Computed values

Hf3ZrS5Te3 (#6) / r2SCANh / calculated gap between filled and empty levels: 0.124 eV
In7P2As2Sb3 (#160), gallium-on-indium substitution (Ga(In)) (site 6 of 7), 14.3% Ga-doped / HSE / calculated gap between filled and empty levels: 0.000 eV
LaAuSb (lanthanum gold antimonide) (#194), tin-on-antimony substitution (Sn(Sb)), on 1 of 12 sublattice sites / GGA-PBEsol / calculated gap between filled and empty levels: 0.000 eV
PbSnSeTe (P2/m), neutral Pb-on-Sn antisite, 32-atom cell / WC (remark: doubtful: the cells may differ in a second way, such as a distortion that only some of them made, so their differences needn't come from the stated change) / calculated gap between filled and empty levels: 0.040 eV